Crystal & Case & Theory & Remark & Calculated gap between the doped cell's filled and empty bands (at the sampled k-points) [eV] \\
\hline
4H-SiC (space group P6₃mc) with 1.56% of the Si atoms replaced by Be (7.6×10²⁰ cm⁻³) & ordered neutral h-site dopants, 4 C neighbors, undoped-host lattice (r2SCAN), site sym. 3m, w/o SOC & HSE06 on r²SCAN geometries & not checked against measurements; another form is close in energy, and other methods may prefer it; its carriers are neither clearly free nor bound & 0.198 \\
Ge (Fd-3m) with O on 1.56% of the Ge sites (6.8×10²⁰ cm⁻³) & periodic array of neutral dopants, at the undoped r2SCAN lattice, site symmetry mm2, no spin-orbit coupling, conduction band edge taken at L & HSE06 on r²SCAN geometries & not checked against measurements; another form is close in energy, and other methods may prefer it; other states lie between the host-like edges & 0.080 \\